DFT results

hexagonal La2O3, Al_La–H_i, charge +1, C1 but nearly Cs symmetry, local vibrational mode: the highest of 7, mainly a stretch of O-H by r²SCAN => 1D anharmonic fundamental frequency along this mode 3393 cm⁻¹, anharmonic v = 0 → 2 transition wavenumber 6590 cm⁻¹, anharmonic fundamental ν01 after H → D isotopic substitution 2507 cm⁻¹, anharmonic H/D frequency ratio 1.353, relative anharmonic shift from the harmonic wavenumber -5.2 %
2H-S2W, N_S, 2H polytype, at the measured lattice, charge 0, C3v symmetry, local vibrational mode: the highest of 3 by r²SCAN => change in harmonic vibrational frequency on ¹⁵N labelling of the ¹⁴N atom of the defect -18.8 cm⁻¹
N2O* → NO* + N* on Mo(110) precovered with 4.5 N(CH3)2/nm², surface cell area 1.12 nm² by harmonic transition-state theory on rev-vdW-DF2 (remark: this method missed its lab check on clean surfaces' barriers; an adsorbed state may be short-lived; it may split as it lands; the layer rearranges into a higher form than its reference, and a lower one may exist; no saddle, as the path falls straight to the products) => log10 of the forward rate coefficient in s⁻¹ at 200 °C 11.6, log10 of the forward rate coefficient in s⁻¹ at 300 °C 12.0, log10 of the forward rate coefficient in s⁻¹ at 400 °C 12.3
wurtzite BeO (P6_3mc), Li_Be–Li_Be, minimum-energy configuration at every charge state by HSE (remark: its two charges lie on unlike sites or axes; not checked against measurements) => Fermi level above EV at which the stable charge state changes between 0 and -1, for a hydrostatic volume change of -1.5% 0.919 eV, Fermi level above EV at which the stable charge state changes between 0 and -1, for a hydrostatic volume change of +1.5% 0.981 eV, ε(0/-1) − E_VBM at -2% biaxial (001) strain 1.130 eV, ε(0/-1) − E_VBM at +2% biaxial (001) strain 0.709 eV, ε(0/-1) − E_VBM for the lowest-energy orientation under [100] uniaxial stress at -1% strain 1.098 eV, ε(0/-1) − E_VBM for the lowest-energy orientation under [100] uniaxial stress at +1% strain 0.971 eV
cubic O3Y2 (Ia-3), Al_Y–Zr_Y, charge -1, on the Y site with 6 O at 2.25 to 2.33 Å, atom: Zr with 6 O at 2.01 to 2.23 Å, part of the defect by HSE06 ΔSCF on r2SCAN geometries (remark: such values missed their lab check, which had only other elements) => Zr 3d core-level binding energy shift relative to substitutional Zr on the Y site in charge state +1 -0.86 eV
hydroxylated α-Al2O3(0001) (15.3 bridging OH/nm²), band of the umbrella of CH3 bonded to C (one mode per cell) at the reacting site after the step O-SiMe3* + ZnEt2 → O-ZnEt* + SiMe3Et (earlier: SiMe3(NMe2) binds at O-H and loses NMe2 as HNMe2), cell area 1.4 nm² by r2SCAN+rVV10 (remark: not checked against measurements; the product may have lower forms) => out-of-plane IR intensity per cell 1.0 km/mol
cubic CHf (Fm-3m), Cr_i by r²SCAN => net Bader charge of chromium 0.90 e, local magnetic moment on Cr 0 μ_B, trace of the relaxation volume tensor 19.9 Å3, minimum Cr-C distance 1.89 Å, minimum Cr-Hf distance 2.39 Å
Ti diffusion along the Σ3 (112)[1-10] symmetric tilt grain boundary in fcc Rh by r²SCAN (remark: this method missed its lab check) => energy change on segregation from the lowest-energy site in bulk Rh (negative if energetically favourable) -0.09 eV
Pt(111) (clean surface), ordered monolayer of the alcohol C8H18O (R-OH → RO* + ½ H2, R = octyl), coverage 5 molecules nm⁻², 1 per surface cell by rev-vdW-DF2 (remark: this kind of calculation missed its lab check; such tilts were far too large) => off-normal tilt of the molecular chains 33 degrees
Rh in place of one Co atom 2.1 Å below the Al/Co-terminated CoAl(110) surface by r2SCAN+rVV10 on rescaled rev-vdW-DF2 geometries (remark: the same calculation in rev-vdW-DF2 missed its lab check on pure metals; the slab may have a lower magnetic state) => formation energy of substitutional Rh on the Co site, referenced to solid Rh and ferromagnetic solid Co -1.03 eV, ΔE_seg (this site minus the equivalent site at 4.1 Å depth) -0.04 eV
amorphous 1:4:1 indium-gallium-zinc oxide, O atom (bonded to 3 In and 1 Ga; 3.23 Å from the defect) at interstitial H (charge -1; as H on metal; nearest metals In at 1.9 Å, Ga at 1.9 Å, Zn at 2.6 Å, Ga at 2.8 Å and Zn at 3.1 Å) by r²SCAN (remark: not checked against measurements; a learned potential made the glass; usually not the lowest form at this charge; includes a lasting rearrangement of the glass; without the cell's charged background, about 0.2 eV higher per unit of positive charge; with the core hole its sign may differ) => O 1s binding energy shift in the initial-state approximation, relative to the O mean in the pristine film 0.02 eV, initial-state O 1s core-level binding energy shift relative to the same atom in the defect-free structure 0.08 eV
cubic NZr (Fm-3m), B bound to the Zr vacancy, B coordinated by 3 N, vacancy formation energy included, referenced to α-rhombohedral B and elemental Zr by RPBE on rescaled r2SCAN geometries (remark: not checked against measurements) => solution energy without ZPE correction 4.33 eV
ferroelectric o-phase (Pca21) ZrO2 (001) layer between two grounded Mo (110) contacts, 8 cation planes thick, bcc Mo strained to fit the film, abrupt single-domain model, polarization counted from cubic fluorite, with 1/2 H added for each outermost cation at its top interface, polarized toward the top interface by TASK on r2SCAN+rVV10 geometries (remark: not checked against measurements) => electric field across the film thickness (negative when opposing the polarisation) -0.7 MV/cm
SiH3CH3 coadsorbed with a pre-existing acetylacetonate adlayer (2.6 acac per nm²) on a Co/Si-terminated CoSi(100) slab, 1.56 nm² cell, acac: acetylacetonate by RPBE//rev-vdW-DF2 (remark: the same calculation in rev-vdW-DF2 missed its lab check on clean surfaces) => E_ads (negative if bound) 0.14 eV
WF6 adsorbed on hydroxylated monoclinic ZrO2(-111), with 2.3 terminal OH, 2.3 bridging OH and 2.3 H2O per nm², coverage 0.75 per nm², intact by r2SCAN+rVV10 (remark: not checked against measurements; partly dissociated, with a bond stretched by over 18%; a bond of the surface opens) => adsorption energy E_ads (negative = exothermic) -2.78 eV
non-crystalline In-Ga oxide of metal composition In:Ga = 2:1, Ga atom (bonded to 6 O; 3.60 Å from the defect) at an O vacancy (charge 0; the missing O was bonded to 2 In and 1 Ga; nearest metals Ga at 1.5 Å, In at 1.9 Å, In at 2.4 Å, In at 3.2 Å and Ga at 3.3 Å) by HSE06 on r2SCAN geometries (remark: such values missed their lab check; a learned potential made the glass) => ⁷¹Ga NMR quadrupolar coupling parameter C_Q 20.2 MHz